First-principles data

At the r2SCAN+rVV10 level, the (100) facet of AlInBa₂Se₅ (Cmc2₁, No. 36) (outermost layer AlInBa2Se5, subsurface AlInBa2Se5) shows an energy of occupied surface states above the valence band maximum of 0.21 eV and an azimuthally averaged tensile surface stress of 0.1 N/m. At the r2SCAN level, the (110) facet of columbite Nb₂CaO₆ (outermost layer O, subsurface O and Nb) shows an energy of occupied surface states above the valence band maximum of 0.40 eV and an azimuthally averaged tensile surface stress of -0.3 N/m. According to r2SCAN, the (110) surface of Al2TeO6 (P42/mnm) (ending in 3 O over Al4Te2O6) has an energy of occupied surface states above the valence band maximum of 1.29 eV, an empty surface state depth below EC of 1.55 eV and an azimuthally averaged tensile surface stress of 1.0 N/m. According to r2SCAN, the (001) surface of Zr2O(PO4)2 (Cmce) (ending in O over P) has an energy of occupied surface states above the valence band maximum of 1.10 eV and an azimuthally averaged tensile surface stress of 1.8 N/m. According to r2SCAN+U, the (0001) facet of MnLaSbO₆ (P312, No. 149) (outermost layer a half-occupied layer of La, subsurface 3 O) has an energy of occupied surface states above the valence band maximum of 0.54 eV, an empty surface state depth below EC of 0.15 eV and an azimuthally averaged tensile surface stress of -1.6 N/m. At the r2SCAN+U level, the (001) surface of SrFeF5 (P21/c) (ending in F over F and F) shows an energy of occupied surface states above the valence band maximum of 0.66 eV, an empty surface state depth below EC of 0.14 eV and an azimuthally averaged tensile surface stress of 0.6 N/m. According to r2SCAN+rVV10, the (101) surface of Ca3AlSb3 (Pnma) (ending in half a plane of Ca2Sb2 over Ca) has an energy of occupied surface states above the valence band maximum of 0.11 eV and an azimuthally averaged tensile surface stress of 0.2 N/m. At the r2SCAN level, the (01-12) surface of calcite-type GaBO3 (R-3c) (ending in half a plane of BO over O) shows an energy of occupied surface states above the valence band maximum of 0.89 eV, an empty surface state depth below EC of 0.37 eV and an azimuthally averaged tensile surface stress of 1.7 N/m.